Calculated properties

[HISS] one added water molecule (whole or as two hydroxyls) in amorphous In-Ga-Zn oxide (In:Ga:Zn = 1:4:1), Fermi level at the conduction band minimum, against water vapour (remark: a learned potential made the glass; not checked against measurements, and a related check on crystals missed; without dispersion): standard deviation over sites beside voids of the formation energy (charge 0, as two hydroxyls) = 0.44 eV, standard deviation over sites beside voids of the formation energy (charge 0, as a whole molecule) = 0.27 eV
[HISS] molecule of N₂ occupying an interstice in an amorphous oxide of Ga and Zn in the atomic ratio 5:1, Fermi energy at the conduction band edge, relative to gaseous N₂ (remark: a learned potential made the glass; not checked against measurements; without dispersion): standard deviation over sites beside voids of the formation energy (charge 0) = 0.34 eV